Compound, Space group, Case, Method, Remark, Result
"amorphous Si₄₀C₄₄H₆₀ (SiC:H, [H] = 42 at.%)", -, "reaction Si-H + H2S → Si-SH + H2 of one molecule with one Si-H bond, at one 1.49 Å bond picked for a low product, with the attacked Si bonded to 1 H and 3 C, and the leaving H to 1 Si, at the transition state", r2SCAN+rVV10, the glass is a bond-switching model, imag. freq. (rest of host fixed) 646 cm^-1; Si(attacked)–H(leaving) distance 1.65 Å; internuclear distance r between the attacked silicon and the sulfur of the attacking molecule 2.63 Å; internuclear distance r from the transferred H to the S of the attacking molecule 1.47 Å; distance of the transferred hydrogen atom from the leaving hydrogen atom 1.18 Å
"bare CoSi2(111), ending in a Si-Co-Si trilayer", -, "ordered monolayer of the phosphonic acid C8H19O3P (R-PO(OH)2 → RPO3H* + ½ H2, R = octyl), molecules packed at 3.28 per nm², 2 to a cell", BEEF-vdW on rev-vdW-DF2 geometries, not checked against measurements, bare-surface work function Φ0 5.37 eV
gaseous TeOBr2, -, name: dibromooxotellurium, binary-encounter-Bethe (BEB) theory on G0W0 levels//ωB97X-D3(BJ), not checked against measurements, total electron impact ionisation cross-section at 100 eV 13.6 Å²; total electron impact ionisation cross-section at 200 eV 10.4 Å²; total electron impact ionisation cross-section at 500 eV 5.95 Å²; total electron impact ionisation cross-section at 1000 eV 3.56 Å²
a-In–Ga–Zn–O with cation ratio In:Ga:Zn = 4:1:1, -, "O atom (bonded to 1 In and 3 Zn at 1.92 to 2.12 Å), quenched, defect-free, sample ID 7", r²SCAN, such values missed their lab check; a learned potential made the glass, NQCC C_Q for ¹⁷O 3.47 MHz; electric field gradient asymmetry parameter 0.66
the reaction Ni(CH2CHCH2)2* → Ni(CH2CHCH2)* + CH2CHCH2* on Si-terminated NiSi2(111) precovered with 5.2 CH2CHCH2 per nm², -, 1.15 nm² cell, harmonic transition-state theory on optB88-vdW//rev-vdW-DF2, "the same calculation in rev-vdW-DF2 missed its lab check on clean surfaces' barriers; the surface itself rearranges; it may split as it lands; the layer has a lower arrangement that the search missed; the layer rearranges into a higher form than its reference, and a lower one may exist; the search may have missed a lower arrangement of the layer; may be too fast, as any rise to the separated fragments isn't counted", log₁₀ of the forward rate constant kf (s⁻¹) at 200 °C 2.0; log₁₀ of the forward rate constant kf (s⁻¹) at 300 °C 3.4; log₁₀ of the forward rate constant kf (s⁻¹) at 400 °C 4.4
diamond-cubic germanium, -, "bismuth–arsenic complex (Bi_Ge–As_Ge), net magnetization 1 μB (q = +1), 0 μB (q = 0)", HISS, "one charge is never the lowest (negative U); it has rearranged away from the named sites; one vibration describes it poorly; such barriers missed their lab check, and real ones can be far lower", "hole capture barrier Eb (classical, CCD, initial charge state q = 0) 0.04 eV"
amorphous ternary oxide containing indium and zinc in a mole ratio of 1 to 3, -, "O atom (bonded to 2 In and 2 Zn; 2.83 Å from the defect) at an O vacancy (charge 0; the missing O was bonded to 2 In and 1 Zn; nearest metals Zn at 1.2 Å, In at 1.9 Å, In at 2.1 Å, Zn at 3.2 Å and Zn at 3.4 Å)", LAK on r2SCAN geometries, such values missed their lab check; a learned potential made the glass, NQCC C_Q for ¹⁷O 3.83 MHz
tetragonal (P4mm) PbZr₀.₅Ti₀.₅O₃(001) sandwiched between short-circuited Cr(001) electrodes, -, "17 cation planes thick, ending in (Zr,Ti)O2, ordered alloy, bcc Cr strained to fit the film, abrupt single-domain model", RPBE on r2SCAN+rVV10 geometries, "the same calculation in r2SCAN+rVV10 missed its lab check; carriers spilled into the film in r2SCAN+rVV10, so barriers and fields reflect a pinned band edge, not the interface; includes any change in the interface's bonding", change in electron Schottky barrier height on polarization reversal (P away from minus toward the electrode) 0.62 eV
rutile GeO2, P42/mnm, "As on Ge's site next to Sb on Ge's site, charge 0", r²SCAN, such values missed their lab check, initial-state ΔBE(Ge 2p) vs. defect-free crystal (single atom at r = 4.3 Å from defect center) -0.14 eV; initial-state ΔBE(Ge 2p) vs. defect-free crystal (single atom at r = 4.4 Å from defect center) 0.14 eV
alpha-cristobalite SiO₂ (101) surface carrying 4.9 × 10¹⁴ single silanols/cm², -, "band of the O-H stretch of OH bonded to Si (one mode per cell) at the reacting site before the step Sn-O-H* + HfCl4 → Sn-O-HfCl3* + HCl (earlier: SnCl4 binds at O-H and loses Cl as HCl, then H2O replaces the grafted group's Cl with OH, releasing HCl (three times)), 1.6 nm² surface cell", rev-vdW-DF2, such values missed their lab check in r2SCAN+rVV10, harmonic wavenumber 3664 cm^-1
wurtzite ZnO, P63mc, "Pd on Zn's site, charge -1, spin 1/2, about Cs symmetry, nucleus: O with 4 Zn at 1.98 to 1.99 Å, 3.09 Å from the atom with the most spin", HSE, -, Fermi contact hyperfine coupling a_iso of ¹⁷O -21.7 MHz; ¹⁷O dipolar hyperfine coupling T (A∥ = a_iso + 2T) -3.20 MHz; ¹⁷O quadrupole coupling constant 0.53 MHz; asymmetry parameter η 0.04; net spin within the atom's Voronoi cell 0.023 electrons; PAW-sphere s spin population of the atom 0.003 electrons
MoSi₂ growth on Si-terminated h-MoSi₂(101̄1) by thermal ALD with sequential Mo(CO)₆ and Si₃H₈ pulses, -, "doses: 10 Pa for 2 s then 100 Pa for 10 s, with 5 s purges", a mean-field microkinetic model on r2SCAN+rVV10//rev-vdW-DF2 (worse than guessing on published processes), "this model missed its lab check; the model has no sink for the precursor's carbon, so any that stays limits growth; no growth of MoSi2; that may be false, as this functional puts deposition too far uphill", net areal density of Mo atoms added per cycle at 100 °C 0.00 atoms/nm²; net areal density of Si atoms added per cycle at 100 °C 0.00 atoms/nm²; net areal density of Mo atoms added per cycle at 200 °C 0.00 atoms/nm²; net areal density of Si atoms added per cycle at 200 °C 0.00 atoms/nm²; net areal density of Mo atoms added per cycle at 300 °C 0.00 atoms/nm²; net areal density of Si atoms added per cycle at 300 °C 0.00 atoms/nm²
alpha-gallium(III) nitride, -, "zinc–beryllium complex (Zn_Ga–Be_Ga), net magnetization 0 μB (q = 0), 1 μB (q = -1)", DD-r2SCAN, one charge is never the lowest (negative U); such values missed their lab check, "E(q = -1, Req of q = 0) − E(q = -1, Req of q = -1) 3.57 eV"
4H-silicon carbide, "P6₃mc, no. 186", "vacancy–sulfur complex (v_Si–S_C), Si_h–C_k site pair, total magnetization 1 μ_B (q = +1) and 2 μ_B (q = 0)", HISS, "the spin is unsure; may be a broken-symmetry spin state; such barriers missed their lab check, and real ones can be far lower", "hole capture barrier Eb (classical, CCD, initial charge state q = 0) 0.91 eV; Marcus barrier for valence-band hole capture by the 0 charge state 0.97 eV"
Ca-doped rock-salt BaO (2 Ca replacing Ba in 16 formula units), -, "one quasi-random cell, stress-free, space group Fmm2, pseudocubic axes a ≤ b ≤ c", GGA-PBEsol, not checked against measurements, lattice constant a 5.389 Å; b lattice parameter 5.389 Å; cell length c 5.473 Å; V/Z 39.74 Å3; greatest deviation of any interaxial angle from 90° 0.2 degrees
the reaction Ir(Me-amd)(CO)2* → Ir(CH3NC(CH3)NCH2)(CO)2* + H* on Ir(111) precovered with 5.6 NH per nm², -, "1.61 nm² cell, Me-amd: N,N'-dimethylacetamidinate", optB88-vdW//rev-vdW-DF2, "the same calculation in rev-vdW-DF2 missed its lab check on clean surfaces' barriers; the layer has a lower arrangement that the search missed; the layer rearranges into a higher form than its reference, and a lower one may exist; the search may have missed a lower arrangement of the layer", "activation energy (Ea) relative to the adsorbed reactant state 0.91 eV; apparent activation energy relative to the gas-phase reactant -1.54 eV; TS energy shift, covered minus clean surface, gas-referenced 1.30 eV"